Calculated properties

At the DFT (r2SCAN) level, a Cd-for-Zn substitution in ZnMg$_5$O$_6$ in #155 (1 in every 4 substituted) shows an a-axis lattice constant of 6.057 angstrom, a length of lattice vector c of 12.71 angstrom, an average distance from the impurity site to the 5 nearest atoms of 2.201 angstrom and a relative change in volume per atom of 1.581 %.

At the DFT (r2SCAN) level, Zn$_2$AgBa in #160 shows an a-axis lattice constant of 4.512 angstrom, a length of lattice vector c of 17.44 angstrom, a crystal density of 6.090 g/cm^3, a mean nearest-neighbor separation of 2.813 angstrom and a shortest nearest-neighbor distance of 2.629 angstrom.

At the DFT (r2SCAN) level, ScY$_2$La$_3$Te$_6$ in #12 shows an a-axis lattice constant of 19.47 angstrom, a lattice parameter b of 4.411 angstrom and a length of lattice vector c of 8.957 angstrom.

At the DFT (r2SCAN) level, Sn$_2$CuNiPd$_4$ in #47 shows an a-axis lattice constant of 3.894 angstrom, a lattice parameter b of 4.029 angstrom and a length of lattice vector c of 7.704 angstrom.